Computed values

We ran r2SCAN-D4//ωB97X-D3(BJ) on the gas-phase dissociative electron attachment e⁻ + SiH2(OSiMe3) → SiH(OSiMe3) + H⁻ (remark: not checked against measurements) and found that its 0 K thermochemical threshold energy is 2.00 eV. When the gas-phase dissociative electron attachment e⁻ + SnH3(OMe) → SnH3 + OCH3⁻ is calculated with r2SCAN-D4//ωB97X-D3(BJ) (remark: not checked against measurements), the 0 K thermochemical threshold energy is 1.64 eV. When the gas-phase ion-pair formation e⁻ + MoO2Cl2(SMe2) → MoO2Cl(SMe2)⁺ + Cl⁻ + e⁻ is calculated with B2GP-PLYP-D3(BJ)//ωB97X-D3(BJ) (remark: not checked against measurements), the 0 K thermochemical threshold energy is 7.04 eV. We ran r2SCAN-D4//ωB97X-D3(BJ) on the gas-phase dissociative ionization e⁻ + Si(NH2)(NMe2)2 → Si(NH2)(NMe2) + NMe2⁺ + 2 e⁻ (remark: not checked against measurements; a ground state's spin is unsure; the ion is taken intact, though it has a lower isomer) and found that its 0 K thermochemical threshold energy is 10.49 eV. We ran ωB97M-V//ωB97X-D3(BJ) on the gas-phase dissociative electron attachment e⁻ + GeMeBr2 → GeBr2⁻ + CH3 (remark: not checked against measurements) and found that its 0 K thermochemical threshold energy is -0.33 eV. We ran ωB97M-V//ωB97X-D3(BJ) on the gas-phase DI channel e⁻ + CoCl(CO)3 → 2e⁻ + Co(CO)3⁺ + Cl (remark: not checked against measurements; a ground state's spin is unsure) and found that its 0 K thermochemical threshold energy is 10.49 eV. We ran PBE0-D3(BJ)//ωB97X-D3(BJ) on the gas-phase ion-pair formation e⁻ + Rh(hfac)(cod) → Rh(cod)⁺ + hfac⁻ + e⁻ (cod: 1,5-cyclooctadiene, hfac: hexafluoroacetylacetonato) (remark: not checked against measurements) and found that its 0 K thermochemical threshold energy is 6.58 eV. We ran PBE0-D3(BJ)//ωB97X-D3(BJ) on the gas-phase dissociative ionization e⁻ + WF(NH2) → W(NH2) + F⁺ + 2 e⁻ (remark: not checked against measurements; a ground state's spin is unsure) and found that its 0 K thermochemical threshold energy is 23.39 eV. We ran PBE0-D3(BJ)//ωB97X-D3(BJ) on the gas-phase dissociative ionization e⁻ + SiF2Br → SiFBr⁺ + F + 2 e⁻ (remark: not checked against measurements) and found that its 0 K thermochemical threshold energy is 14.32 eV. We ran PBE0-D3(BJ)//ωB97X-D3(BJ) on the gas-phase dissociative ionization e⁻ + SiCl2 → SiCl⁺ + Cl + 2 e⁻ (remark: not checked against measurements) and found that its 0 K thermochemical threshold energy is 11.85 eV. We ran PBE0-D3(BJ)//ωB97X-D3(BJ) on the electron-induced loss of a singly charged hydrogen cation from gas-phase SiHCl2Br leaving neutral SiCl2Br and 2 free electrons (remark: not checked against measurements) and found that its 0 K thermochemical threshold energy is 17.26 eV. We ran r2SCAN-D4//ωB97X-D3(BJ) on the gas-phase dissociative electron attachment e⁻ + Hf(OH) → Hf + OH⁻ (remark: not checked against measurements; an atom's spin-orbit lowering may be too small) and found that its 0 K thermochemical threshold energy is 4.01 eV.